Compound  System  Theory  Remark  Energy of the same dissociation from the separated reactants to its lowest product found, which may be bonded otherwise than in the equation [eV]
bare rutile GeO2(110)  etch step *GeCl2 + HCl(g) → *GeCl2-Cl + H (on 1 O) (HCl splitting its H-Cl bond; once the site has reacted with 2 HCl), 1.07 nm² cell  HSE06-D3(BJ)//r2SCAN+rVV10  not checked against measurements; an adsorbed atom ends beneath the surface; other bonds change too; sensitive to the slab's thickness  -1.11